Calculated properties

compound & symmetry & case & experimental value & functional & remark & result \\
\hline
AuGaTe2 & I-42d & +3.6% uniaxial strain along [110] & - & SOGGA11 & - & strain energy E$_s$ 6.471 meV per atom; σ (uniaxial, tension positive) 1.889 GPa \\
Sc$_4$PdNi$_2$Cu & R$\bar{3}$m, No. 166 & biaxially strained by -0.5% in the (10$\bar{1}$0) plane & - & r²SCAN+rVV10 & - & volume per atom 16 Å^3/atom \\
CaCdSi & Cmcm & - & - & r²SCAN+rVV10 & - & volume per atom 23 Å^3/atom \\
AgCu$_2$Sn$_4$ & R$\bar{3}$m, No. 166 & - & - & DFT (PBEsol) & doubtful & density of states within about 0.2 eV of the Fermi energy 0.414 states/eV per atom \\
ordered Zr$_{0.5}$Ti$_{0.5}$Ni$_3$ & Cmmm, No. 65 & - & - & AM05 & - & density of states within about 0.4 eV of the Fermi energy 0.970 states/eV per atom \\
Ti$_2$Zn$_2$C & R$\bar{3}$m, No. 166 & - & - & MACE-MPA-0 (machine-learned potential) & - & lowest zone-center optical phonon frequency (negative if imaginary) 84.06 cm-1 \\
Sb$_4$Se$_3$ & R$\bar{3}$m, No. 166 & - & - & MACE-MPA-0+D3(BJ) (machine-learned potential) & - & enthalpy of formation -0.2 eV per atom \\
SrLaNaSSe₂ & Cmcm & with the lattice vectors of SrLaAgSSe₂ & - & hybrid DFT (HSE06) & - & calculated E$_g$ (direct) 2.836 eV \\
Ge$_2$Y$_2$S$_5$ & P$\bar{3}$m1, No. 164 & - & - & DFT-LDA & - & enthalpy of formation -1.3 eV per atom \\
Ta3Rh5 & Cmmm & +0.8% biaxial strain in the (001) plane & - & WC & - & density of states within about 0.2 eV of the Fermi energy 0.799 states/eV per atom \\
Ti$_6$Zn$_4$AlCd & C2/m, No. 12 & - & - & hybrid DFT (HSE06) & - & density of states within about 0.4 eV of the Fermi energy 0.404 states/eV per atom; spin polarisation of the electronic states near the Fermi level 12.06 %; maximum local spin moment 0.912 Bohr magnetons \\
ordered Zn$_{0.5}$Cd$_{0.5}$SnPAs & C2, No. 5 & +3% axial strain in the [001] direction & - & DFT (PBEsol) & - & lowest zone-center optical phonon frequency (negative if imaginary) 56.89 cm-1 \\
Cu3Sn & I4/mmm & - & - & SG4 & - & density of states within about 0.2 eV of the Fermi energy 0.236 states/eV per atom \\
CaTiIr & P4/nmm & - & - & HSE03+SOC & - & density of states within about 0.2 eV of the Fermi energy 0.881 states/eV per atom \\
PbSe & P6$_3$/mmc, No. 194 & - & PbSe (rocksalt, Fm-3m): smallest direct gap = 0.29 eV (300 K, direct) & DFT (r2SCAN) & doubtful: the gap is so narrow that the bands may be crossed or inverted & calculated E$_g$ (direct) 0.121 eV \\
D022 NbPd3 & I4/mmm & -0.5% biaxial strain in the (110) plane & - & hybrid DFT (HSE06) & - & lowest zone-center optical phonon frequency (negative if imaginary) 142.8 cm-1 \\
Sr5BaO6 & C2/m & - & - & HLE17 & doubtful & direction-averaged hole mass m$_h$ (harmonic mean) 1.397 m_0 \\
Cu2CdSiSTe2Se & Cm & +1.2% shear strain between [100] and [010] & - & PET-OMAD-S (machine-learned potential) & without LO-TO splitting & top zone-centre optical mode 428 cm-1 \\
Ag2AuTlTiTe4 & P-42m & - & - & hybrid DFT (HSE06) & - & calculated band-gap energy 1.6 eV \\
Nb$_4$CuGa & I422, No. 97 & - & - & DFT (PBEsol) & - & density of states within about 0.2 eV of the Fermi energy 0.795 states/eV per atom \\
CoW & Pm-3m & - & - & hybrid DFT (HSE06) & not the ground state & density of states within about 0.2 eV of the Fermi energy 0.440 states/eV per atom; spin polarisation of the electronic states near the Fermi level 1.39 %; maximum local spin moment 2.021 Bohr magnetons \\
ilmenite NiTiO$_3$ & - & uniaxial ε_[1$\bar{1}$00] = +4.5%, ε$_⊥$ = 0 & - & DFT (PBEsol) & not the ground state & lowest zone-center optical phonon frequency (negative if imaginary) 177.8 cm-1 \\
Ga3AlP4 & I-42m & - & - & DFT (PBEsol) & - & ⟨ε$_∞$⟩ 10.00; directionally averaged long-wavelength refractive index 3.163 \\
MgHgZn2S4 & P3m1 & - & - & AM05 & - & electron effective mass m* 0.16 m_0 \\